Simulation summary

orthorhombic nickel germanide, uniaxially strained by -3% along [010] by r²SCAN => longest Ni–neighbour distance in the first coordination sphere 2.804 Å, ⟨ε⊥⟩ 1.253 %